Calculated properties

PET-MAD-S 1.6 (machine-learned potential) predicts that triclinic CdIn₂Te₄ in P1, no. 1 has a ΔEf of -0.51 eV atom⁻¹.